Computed values

ωB97M-V//ωB97X-D3(BJ) gives the gas-phase reaction Si(CH3)2(N(CH3)2)2 + SiH(NH2)3 → SiH(CH3)2(N(CH3)2) + Si(NH2)3(N(CH3)2) (second reactant: a molecular model of a hydride on nitride; surface modeled: silicon nitride) an Eckart transmission coefficient for the highest-energy transition state at 100 °C of 1, an Eckart transmission coefficient for the highest-energy transition state at 200 °C of 1, an Eckart transmission coefficient for the highest-energy transition state at 300 °C of 1 and an Eckart transmission coefficient for the highest-energy transition state at 400 °C of 1.